1. Be2GeSiAs4 (I-4): HSE06 calculated E_g 1.3 eV
2. Nb4N5 (I4/m): PBEsol formation energy from the elements -1.2 eV per atom
3. Sr7In3O2 (P2/m), neutral strontium monovacancy (site 4 of 4), 24-atom cell, from the pure elements: PBEsol formation energy 1.3 eV
4. Ca2WO5 (C2): mBEEF hole effective mass (harmonic mean over directions) 2.679 m₀
5. MnGaB (Cmmm), (110) surface, 11.1 Å film: HSE06 electron work function 4.4 eV
6. CsCl-type CoSi (Pm-3m), In substituting for Co, 3.12% In: PBEsol unit-cell parameter a 2.773 Å, average distance from the impurity site to the 8 nearest atoms 2.583 Å, relative variation of the volume per atom 2.171 %
7. ordered In0.75Al0.25Sb (Cm), silicon dopant on an antimony site (site 7 of 8), 1 in 16: HSE06 (remark: doubtful: the k-mesh, or the interpolation on it, may be too coarse) calculated largest energy gap near the Fermi level 0.724 eV
8. BaCu2P2 (100) surface (P4/nmm), 4.2 Å film: EV93 electron work function 2.7 eV
9. La5CoAu2 (Pbam), (010) surface, 12.4 Å film: HSE06 near-Fermi-level density of states (DOS, window half-width ≈ 0.2 eV) 0.731 states/eV per atom
10. Ti3Co2Cu (P4/mmm), (110) surface, 8.3 Å film: r²SCAN (remark: doubtful: it includes the strain energy of another functional's geometry) surface energy γ 2.0 J m⁻²
11. Hf2SnSe6 (P-31m), sheet, 1 layer: TASK electron affinity χ 5.3 eV
12. AlB2-type magnesium diboride, zirconium dopant on a magnesium site, 6.25% Zr: r²SCAN unit-cell parameter a 3.075 Å, cell length c 3.517 Å, average distance from the impurity site to the 12 nearest atoms 2.502 Å, relative variation of the volume per atom 0.669 %
13. Nb2W2S7Te (P3m1), Ta substituting for W (site 2 of 2), 1 in 6: rVV10 substitution energy -1.1 eV
14. MoAl5 (R-3c): BEEF-vdW near-Fermi-level density of states (DOS, window half-width ≈ 0.4 eV) 0.273 states/eV per atom
15. cubic antiperovskite Ca3GeO (Pm-3m), titanium dopant on a calcium site, 1 in 24: PBEsol (remark: doubtful: the moment doesn't fit the electron count, so bands are partly filled on this k-mesh) total spin magnetic moment of the cell 1.746 μB, largest local spin magnetic moment μ_spin 1.165 μB
16. K2CdSbH (P21/m), (100) surface, 14.1 Å film: vdW-DF2 calculated smallest direct gap 0.601 eV